Computed values

compound, system, theory, remark, result
hydrogen-passivated silicon (110) surface outside the reaction site, "reaction C2H4(g) → C2H4* (addition to dangling bonds; one C atom bonds to each site) at two top atoms that face each other across a trough (bare Si and bare Si), surface cell area 1.25 nm²", r²SCAN+rVV10, -, zero-point correction to the reaction energy (from the separated reactants to the product) 0.12 eV
reaction MoO₂Br₂* + SiCl₃* → MoO₂Br* + SiBrCl₃* on tetragonal MoSi₂(110) with a mixed Mo/Si termination, -, harmonic transition-state theory on optB88-vdW//rev-vdW-DF2, the same calculation in rev-vdW-DF2 missed its lab check on barriers, "log10 of the forward rate constant in s⁻¹ (200 °C, per site at unit coverages) 5.6; log10 of the forward rate constant in s⁻¹ (300 °C, per site at unit coverages) 6.9; log10 of the forward rate constant in s⁻¹ (400 °C, per site at unit coverages) 7.8; log10 of the backward rate constant in s⁻¹ (300 °C, per site at unit coverages) 10.3"